* BiScTe3 [R3m]: r2SCAN+rVV10 first-neighbor distance r(Sc–Te) 2.87 Å, first-neighbor distance r(Bi–Te) 3.01 Å